Simulation summary

Formula  Case  Functional  Remark  log10 of the uptake rate on oxidised Cu over that on SiO2 at 150 °C  log10 of the uptake rate on oxidised Cu over that on SiO2 at 250 °C  log10 of the uptake rate on oxidised Cu over that on SiO2 at 350 °C
(100) face of Cu2O with 5.6 bridging OH groups per square nanometer, as a model of natively oxidized copper, against amorphous SiO2 with 4.1 OH groups per square nanometer  initial uptake of dicarbonyl(cyclopentadienyl)(ethyl)ruthenium with no inhibitor, precursor at 10 Pa  transition-state theory on optB88-vdW//r2SCAN+rVV10 (no better than guessing on published processes)  r2SCAN+rVV10 missed its lab check on sticking probabilities; first steps on ideal surfaces, not a film's selectivity; one patch of a glass that a learned potential made; the slab has a lower form; this approach missed its lab check on selectivity; uptake on SiO2 is rough; uptake on oxidised Cu may be too high  -8.4  -7.2  -6.2